Computed values

[harmonic transition-state theory on optB88-vdW//rev-vdW-DF2] the reaction RuOF4* → RuOF3* + F* on Ru(0001) precovered with 7.9 NH per nm², 1.02 nm² cell (remark: the same calculation in rev-vdW-DF2 missed its lab check on clean surfaces' barriers; the layer rearranges into a higher form than its reference, and a lower one may exist; the barrier may be too high, as the path starts above the reactants' lowest state; may be too fast, as any rise to the separated fragments isn't counted): log10 of the forward rate constant in s⁻¹ (200 °C) = 5.7, log10 of the forward rate constant in s⁻¹ (300 °C) = 7.0, log10 of the forward rate constant in s⁻¹ (400 °C) = 8.0
[harmonic transition-state theory on rev-vdW-DF2] the reaction MoCp2Cl2* + O* → MoCpCl2* + cyclo[CH(O)CHCHCHCH]* on Mo(110) precovered with 9.1 O per nm², 1.75 nm² cell (remark: this method missed its lab check on clean surfaces' barriers; the barrier may be far too high, as the path may not begin at the reactant's lowest pose; only an estimate, as no saddle converged; may be too fast, as any rise to the separated fragments isn't counted): log10 of the forward rate constant in s⁻¹ (200 °C, per site at unit coverages) = 3.4, log10 of the forward rate constant in s⁻¹ (300 °C, per site at unit coverages) = 5.0, log10 of the forward rate constant in s⁻¹ (400 °C, per site at unit coverages) = 6.2
[harmonic transition-state theory on r2SCAN+rVV10//rev-vdW-DF2] the reaction hfac* + H2O* → Hhfac* + OH* on Rh(100), Hhfac: hexafluoroacetylacetone (enol), hfac: hexafluoroacetylacetonate (remark: the same calculation in rev-vdW-DF2 missed its lab check on barriers; a lower minimum lies just before the saddle): log10 of the forward rate constant in s⁻¹ (200 °C, per site at unit coverages) = 10.9, log10 of the forward rate constant in s⁻¹ (300 °C, per site at unit coverages) = 10.8, log10 of the forward rate constant in s⁻¹ (400 °C, per site at unit coverages) = 10.7
[harmonic transition-state theory on RPBE//rev-vdW-DF2] decomposition of NiCl2* to NiCl* + Cl* on Al/Ni-terminated NiAl(110) preloaded with 7.5 Cl/nm², slab cell with a surface area of 0.94 nm² (remark: an adsorbed state may be short-lived; the saddle has no imaginary mode on a rigid slab; the layer rearranges into a higher form than its reference, and a lower one may exist): log10 of the forward rate constant in s⁻¹ (200 °C) = 11.9, log10 of the forward rate constant in s⁻¹ (300 °C) = 12.1, log10 of the forward rate constant in s⁻¹ (400 °C) = 12.3
[harmonic transition-state theory on rev-vdW-DF2] breakup of surface-bound HCOOH into adsorbed HCO and OH fragments on the (111) face of iridium already carrying 7.8 CO per square nanometer, slab cell with a surface area of 1.03 nm² (remark: this method missed its lab check on clean surfaces' barriers; the layer rearranges into a higher form than its reference, and a lower one may exist): log10 of the forward rate constant in s⁻¹ (200 °C) = 5.3, log10 of the forward rate constant in s⁻¹ (300 °C) = 6.5, log10 of the forward rate constant in s⁻¹ (400 °C) = 7.3, log10 of the backward rate constant in s⁻¹ (300 °C, per site at unit coverages) = 10.3
[harmonic transition-state theory on rev-vdW-DF2] dissociation step *C2H5 → *CH3 + *CH2 on the (110) facet of CoSi2 terminated by both Co and Si (remark: this method missed its lab check on barriers): log10 of the forward rate constant in s⁻¹ (200 °C) = -1.8, log10 of the forward rate constant in s⁻¹ (300 °C) = 0.8, log10 of the forward rate constant in s⁻¹ (400 °C) = 2.6, log10 of the backward rate constant in s⁻¹ (300 °C, per site at unit coverages) = -1.7
[harmonic transition-state theory on optB88-vdW//rev-vdW-DF2] reaction H2* + Br* → HBr* + H* on Al-terminated D023-ZrAl3(110) (remark: the same calculation in rev-vdW-DF2 missed its lab check on barriers; the saddle has no imaginary mode on a rigid slab): log10 of the forward rate constant in s⁻¹ (200 °C, per site at unit coverages) = -6.4, log10 of the forward rate constant in s⁻¹ (300 °C, per site at unit coverages) = -3.6, log10 of the forward rate constant in s⁻¹ (400 °C, per site at unit coverages) = -1.6, log10 of the backward rate constant in s⁻¹ (300 °C, per site at unit coverages) = 11.2
[harmonic transition-state theory on optB88-vdW//rev-vdW-DF2] reaction Pt(CH3)2(CO)2* → Pt(CH3)(CO)2* + CH3* on Si-terminated PtSi(011) (axes b < a < c) precovered with 5.7 I per nm², slab cell with a surface area of 1.58 nm² (remark: the same calculation in rev-vdW-DF2 missed its lab check on clean surfaces' barriers; the surface itself rearranges; the layer rearranges into a higher form than its reference, and a lower one may exist; may be too fast, as any rise to the separated fragments isn't counted): log10 of the forward rate constant in s⁻¹ (200 °C) = -7.5, log10 of the forward rate constant in s⁻¹ (300 °C) = -4.2, log10 of the forward rate constant in s⁻¹ (400 °C) = -1.8, log10 of the reaction probability per collision from the gas (300 °C, if the layer doesn't block it) = -16.5